Simulation summary

## aqueous cleavage of the Si-O bond of Si(OH)3-OAl(OH)3⁻ (a cluster model of a silicate of Al) by F⁻, 3 additional explicit water molecules, 1 M etchant, associative mechanism
ωB97M-V/SMD//B3LYP-D4 results
remark: this method missed its lab check; continuum solvation is poor at so high a charge; the metal has fewer neighbors than in many solids, so may react far more easily than its film; the metal may hold too few waters; forms with a further bridge, which can be much lower, were left out
ΔE‡_elec(gas) contribution to ΔG‡ (25 °C): 243.3 kJ mol⁻¹
ΔΔG‡_solv (continuum model, 25 °C): -237.3 kJ mol⁻¹
zero-point correction to the Gibbs free energy barrier at 25 °C: 14.2 kJ mol⁻¹
thermal enthalpy contribution to ΔG‡ at 25 °C: -10.4 kJ mol⁻¹
ΔG‡ − ΔH‡ at 25 °C (entropic term, −TΔS‡): 80.1 kJ mol⁻¹

## aqueous-phase oxidation of GeH(SiH3)2-SiH3 (a model cluster for SiGe) with H2SO5 at the Ge-Si bond, one-step oxidation mechanism, with 3 additional explicit waters, etchant as a preformed complex at 1 M
ωB97M-V/SMD//B3LYP-D4 results
remark: this method missed its lab check; probably too high, as this functional overestimates saddles with a long O-O bond; ωB97M-V's barriers for Ge and SiGe are far above those from measured etch rates
ΔE‡_elec(gas) contribution to ΔG‡ (25 °C): 73.2 kJ mol⁻¹
ΔΔG‡_solv (continuum model, 25 °C): 15.6 kJ mol⁻¹
zero-point correction to the Gibbs free energy barrier at 25 °C: -3.2 kJ mol⁻¹
thermal enthalpy contribution to ΔG‡ at 25 °C: 2.2 kJ mol⁻¹
ΔG‡ − ΔH‡ at 25 °C (entropic term, −TΔS‡): 46.6 kJ mol⁻¹